DFT results

Ge2MnTe4 [R3m, rhombohedral], ultrathin sheet, 1 layer by LDA -> density of states within about 0.2 eV of the Fermi level 0.459 states/eV per atom, spin polarisation near the Fermi level -6.44 %, largest spin moment on one atom 3.155 μB
Bi2Sb2Se3Te3 [Pm] by PBE+D3(BJ) -> lattice constant a 7.287 Å, lattice constant b 4.203 Å, lattice constant c 10.03 Å, density 7.130 g/cm³, mean distance to the nearest neighbour 2.945 Å, β of the conventional cell 103.7 °
L10 NiFe [P4/mmm, tetragonal], (110) face, 7.0 Å film by PBE -> surface energy 2.39 J/m²
wurtzite CdTe [P6_3mc, hexagonal] by SevenNet-0 (machine-learned potential) -> energy of formation -0.48 eV per atom [measured: CdTe (F-43m): formation enthalpy -102.6 kJ/mol (298 K)]
MoW2 [I4/mmm, tetragonal], (001) face, 4.7 Å film by WC -> density of states within about 0.2 eV of the Fermi level 1.999 states/eV per atom
TaPO5 [P4/nmm, tetragonal] by SevenNet-l3i5+D3(BJ) (machine-learned potential) -> energy of formation -2.59 eV per atom
Au3AgIn [P3m1], (11-20) surface, 9.2 Å film by r²SCAN -> work function 4.63 eV
ordered WS1.5Se0.5 [Pmn2_1, orthorhombic] by PBE+D3(BJ) -> hole mass (harmonic mean over directions) 0.682 m_e
SnC3Si8 [Cm, monoclinic] by PBEsol -> mean electron mass 0.29 electron masses
MoTaS4 [Pmmn, orthorhombic], selenium substitutional on sulfur (next to 1 Mo and 2 Ta), 1 in 16 by optB88-vdW -> density of states within about 0.4 eV of the Fermi level 0.417 states/eV per atom
ordered Ge0.5Si0.5O2 [Cmmm, orthorhombic], (100) face, 12.1 Å film by PBEsol -> theoretical smallest direct gap 2.818 eV
AlN, (10-10) face, 10.8 Å film by HSE06+D3(BJ)-ATM -> theoretical band gap 3.87 eV [measured: bulk AlN (2H, P63mc): band gap 6.05 eV (direct)]
Al3Mg6BS12 [Pm, monoclinic] by PBE+D3(BJ) (remark: doubtful) -> hole mass (harmonic mean over directions) 1.172 m_e
β-quartz GeO2 [P6_222, hexagonal] by PBE -> highest zone-centre vibration of the computed cell 974.3 cm⁻¹
InAuSb2 [P3m1] by PBEsol -> density of states within about 0.2 eV of the Fermi level 0.524 states/eV per atom, mean Fermi velocity 6.581 10⁵ m/s
Mo3WSi8 [Immm], (010) surface, 3.9 Å film by r2SCAN+rVV10 -> work function 4.51 eV
Hf2CSn MAX phase [P6_3/mmc, hexagonal] by PBE (remark: doubtful) -> density of states within about 0.4 eV of the Fermi level 0.365 states/eV per atom
ordered Sr0.5Ca1.5ZnN2 [Amm2, orthorhombic] by PBEsol -> mean electron mass 1.28 electron masses
ordered Na0.5Li0.5Ta0.5Nb0.5O3 [C2, monoclinic], neutral vacancy on the oxygen sublattice (site 1 of 3), 30-atom cell by LDA -> theoretical widest gap near the Fermi level 2.590 eV, theoretical gap between filled and empty levels 1.020 eV
Zn2SrN2 [P-3m1, trigonal], (11-20) face, 7.1 Å film by r2SCAN+D4 -> electron affinity 2.81 eV
delafossite CoPdO2 [R-3m, rhombohedral], (11-20) face, 7.2 Å film by PBE -> mean distance to the nearest neighbour 1.902 Å, distance between the film's outermost nuclei 5.684 Å, shortest distance between two atoms 1.849 Å
ordered AlSe0.75S0.25 [P3m1, trigonal], tin substitutional on aluminum (site 2 of 4), 1 in 16 by r2SCAN+D3(BJ)-ATM (remark: doubtful) -> net spin moment of the cell 0.111 μB, largest spin moment on one atom 0.005 μB
Tl2O [R-3m, rhombohedral], ultrathin sheet, 3 layers by rev-vdW-DF2 -> electron affinity 4.08 eV
IrRu [R-3m, rhombohedral], (11-20) face, 6.8 Å film by PBE -> work function 4.47 eV